PtMo3Se5Te3 (space group P3m1) by rev-vdW-DF2 → volume 22.3 A^3/atom
cubic NiSrK2N6O12 (space group Fm-3, no. 202), at 4.5 GPa by BLYP → magnetic moment 0.09 μ_B/atom